Calculated properties

Crystal & Symmetry & Case & Theory & Remark & Result \\
\hline
Cs$_2$IF & P4/nmm, No. 129 & - & r2SCAN & - & magnetization M 0.00 μB/atom \\
PbCd3O2(OH)4F2 & P2/m & - & r²SCAN+rVV10 & - & magnetization M 0.00 μB/atom \\
MgSi$_3$ & P2$_1$/m, No. 11 & - & r2SCAN & - & ΔE$_f$ -0.02 eV/atom \\
Cr$_3$Mn$_2$ & I4/mmm, No. 139 & (105) surface plane & r²SCAN+rVV10 & - & surface formation energy 2.51 J m⁻² \\
BeAl$_2$SiN$_4$ & Pc, No. 7 & - & G0W0 from r²SCAN & - & calculated direct bandgap E$_g$,dir (G0W0 with SOC) 7.31 eV; calculated ΔE$_g$ (direct minus fundamental, SOC-corrected G0W0) 0.02 eV \\
CrFeAl$_{10}$ & P312, No. 149 & double counting: fixed, bands: pbesol, kelvin: 600 & PBEsol+DMFT at 600 K with a fixed double counting, paramagnetic & - & gap in the paramagnetic DMFT spectral function 0.0 eV; DFT+DMFT mass enhancement factor 1.43; γ$_{DMFT}$ per f.u. 17.6 mJ/(mol K²); long-time μ$_{loc}$ (DMFT) 0.59 μ_B; instantaneous on-site magnetic moment m$_{inst}$ (DMFT) 2.19 μ_B \\
K2Pt3TiI6Cl6 & C2/m & - & r2SCAN & - & ΔE$_f$ -1.09 eV/atom \\
Co5AlSi2 & R-3m & - & PBEsol+DMFT at 600 K with a fixed double counting, paramagnetic & - & gap in the paramagnetic DMFT spectral function 0.0 eV; DFT+DMFT mass enhancement factor 3.36; γ$_{DMFT}$ per f.u. 123.3 mJ/(mol K²); maximum root-mean-square z component of the instantaneous local moment in DMFT 1.80 μ_B; largest persistent on-site moment along one axis in the paramagnetic DMFT solution 1.50 μ_B \\
BiCu$_3$O$_4$ & P1, No. 1 & - & r²SCAN+rVV10 & - & density ρ 7.21 g/cm3; energy above the convex hull of competing phases 93 meV atom⁻¹; cohesive energy (E$_{coh}$) 4.13 eV/atom; DOS(E$_F$) 0.19 per eV per atom \\
Ga$_2$CrO$_5$ & P$\bar{1}$, No. 2 & - & r²SCAN+U & - & calculated bandgap energy 0.70 eV \\
CaTi$_2$VN$_4$ & P2/c, No. 13 & - & r2SCAN & - & ΔE$_f$ -1.62 eV/atom \\
Ba$_4$MnTi$_3$(BO$_3$)$_8$ & R$\bar{3}$c, No. 167 & - & r²SCAN+rVV10 & the magnetic order is undecided & maximum local magnetic moment 2.50 μ_B; volume magnetization μ$_{0M}$ 0.07 T; energetic preference for ferromagnetism over the lowest-lying alternative ordering 0.0 meV per magnetic atom \\
Ti$_2$Te$_3$ & C2/m, No. 12 & - & r²SCAN+rVV10 & - & volume 25.1 Å3/atom \\
Co7Ge2 & Im-3m & double counting: fixed, bands: r2scan, kelvin: 600 & r²SCAN+DMFT at 600 K with a fixed double counting & - & magnetic-ion share of the DMFT DOS at the gap edge where that share is smaller (0 if gapless or if a wide band sets the gap) 0.00 % \\
cubic BaOsO$_3$ & - & spin-paired calculation & r2SCAN & - & shear modulus 34.9 GPa; E 99 GPa \\
ScTaO$_3$S & P2$_1$/c, No. 14 & - & r²SCAN+rVV10 & - & volume 12.1 Å3/atom \\